Simulation summary

gas-phase protolysis Mo(CH2CHCH2)Cp(CO)2 + HCl → MoCpCl(CO)2 + CH3CHCH2 by PBE0-D3(BJ)//ωB97X-D3(BJ) (remark: the same calculation in ωB97M-V missed its lab check on activation energies) → H(TS) − ΣH(isolated starting reactants) at 298 K for step 1 of 2 on the singlet path 71.2 kJ mol⁻¹
the gas-phase silylation Pt(CH3)2(CO)2 + SiH4 → Pt(SiH3)(CH3)(CO)2 + CH4 by ωB97M-V//ωB97X-D3(BJ) (remark: not checked against measurements) → H(TS) − ΣH(isolated starting reactants) at 298 K for step 2 of 2 on the singlet path 92.4 kJ mol⁻¹
gas-phase ligand exchange Rh(MeCp)(chd) + AlH3 → RhH(chd) + AlH2(MeCp), chd: 1,3-cyclohexadiene by ωB97M-V//ωB97X-D3(BJ) (remark: not checked against measurements; one step's saddle wasn't found in DFT) → H(TS) − ΣH(isolated starting reactants) at 298 K for step 1 of 2 on the singlet path 10.6 kJ mol⁻¹
Ni(CO)3 + H2 → NiH2(CO)3 (gas phase, oxidative addition) by r²SCAN-D4//ωB97X-D3(BJ) (remark: the same calculation in ωB97M-V missed its lab check on activation energies) → H(TS) − ΣH(isolated starting reactants) at 298 K for step 2 of 2 on the singlet path 130.4 kJ mol⁻¹
the gas-phase silylation PtCl2(CO)2 + Si2H6 → Pt(SiH3)Cl(CO)2 + SiH3Cl by CCSD(T)//ωB97X-D3(BJ) (remark: not checked against measurements; a far lower saddle may exist; its basis overbinds saddles with such heavy atoms, so the barrier is probably too low) → H(TS) − ΣH(isolated starting reactants) at 298 K for step 1 of 2 on the singlet path 114.9 kJ mol⁻¹
ligand redistribution RhCl(CO)2(g) + BH3(g) → RhH(CO)2(g) + BH2Cl(g) by PW6B95-D3(BJ)//ωB97X-D3(BJ) (remark: not checked against measurements) → H(TS) − ΣH(isolated starting reactants) at 298 K for step 2 of 2 on the singlet path -132.3 kJ mol⁻¹
PtCl2(CO) + SiH2Cl2 → Pt(SiH2Cl)Cl3(CO) (gas phase, oxidative addition) by PBE0-D3(BJ)//ωB97X-D3(BJ) (remark: the same calculation in ωB97M-V missed its lab check on activation energies; part of the path wasn't followed, so the barrier may be higher) → ΔH‡ (298 K, singlet, vs. separated reactants) -25.1 kJ mol⁻¹
gas-phase oxidative-addition reaction [Ir(acac)(CO)] + CH4 → [IrH(acac)(CH3)(CO)], acac: acetylacetonate by PBE0-D3(BJ)//ωB97X-D3(BJ) (remark: the same calculation in ωB97M-V missed its lab check on activation energies) → H(TS) − ΣH(isolated starting reactants) at 298 K for step 2 of 2 on the singlet path -91.7 kJ mol⁻¹
insertion Al(CH3)2Cl(g) + SiH2(g) → Al(SiH2Cl)(CH3)2(g) by PBE0-D3(BJ)//ωB97X-D3(BJ) (remark: the same calculation in ωB97M-V missed its lab check on activation energies) → H(TS) − ΣH(isolated starting reactants) at 298 K for step 2 of 2 on the singlet path -164.5 kJ mol⁻¹
the gas-phase oxidative addition RhCl(CO) + SiH2Cl2 → Rh(SiH2Cl)Cl2(CO) by r²SCAN-D4//ωB97X-D3(BJ) (remark: the same calculation in ωB97M-V missed its lab check on activation energies; a lower saddle may exist) → H(TS) − ΣH(isolated starting reactants) at 298 K for step 1 of 2 on the singlet path -37.1 kJ mol⁻¹
insertion SiHCl3(g) + SiH2(g) → SiH3SiCl3(g) by PBE0-D3(BJ)//ωB97X-D3(BJ) (remark: the same calculation in ωB97M-V missed its lab check on activation energies; part of the path wasn't followed, so the barrier may be higher) → H(TS) − ΣH(isolated starting reactants) at 298 K for step 2 of 2 on the singlet path -34.7 kJ mol⁻¹
the gas-phase addition MoOCl4 + BCl3 → Mo(BCl2O)Cl5 by CCSD(T)//ωB97X-D3(BJ) (remark: not checked against measurements; its basis overbinds saddles with such heavy atoms, so the barrier is probably too low) → H(TS) − ΣH(isolated starting reactants) at 298 K for step 2 of 2 on the singlet path 52.2 kJ mol⁻¹
the gas-phase protolysis Pt(MeCp)(CH3)3 + HCOOH → Pt(HCOO)(MeCp)(CH3)2 + CH4 by ωB97M-V//ωB97X-D3(BJ) (remark: this method missed its lab check on activation energies) → H(TS) − ΣH(isolated starting reactants) at 298 K for step 1 of 2 on the singlet path 139.9 kJ mol⁻¹
gas-phase silylation Rh(acac)(cod) + SiH4 → Rh(SiH3)(cod) + Hacac, Hacac: acetylacetone (enol), acac: acetylacetonate, cod: 1,5-cyclooctadiene by PBE0-D3(BJ)//ωB97X-D3(BJ) (remark: not checked against measurements) → H(TS) − ΣH(isolated starting reactants) at 298 K for step 2 of 2 on the singlet path 91.2 kJ mol⁻¹
gas-phase reaction Mo(MeCp)(CO)2(NO) + Si(NH2)4 → Mo(NH2)(CO)2(NO) + Si(NH2)3(cyclo[C(CH3)CHCHCHCH]), second reactant: a molecular model of an amino group; surface modeled: silicon nitride by r²SCAN-D4//ωB97X-D3(BJ) (remark: not checked against measurements; another of the model's groups binds in the highest saddle, which may lie too low) → H(TS) − ΣH(isolated starting reactants) at 298 K for step 1 of 2 on the singlet path 144.9 kJ mol⁻¹
gas-phase reaction of Ir(acac)(CO)2 with BH3 to give IrH(CO)2 and BH2OC(CH3)(CHC(CH3)(O)) by ligand exchange, acac: acetylacetonate by r²SCAN-D4//ωB97X-D3(BJ) (remark: not checked against measurements) → H(TS) − ΣH(isolated starting reactants) at 298 K for step 1 of 2 on the singlet path -24.4 kJ mol⁻¹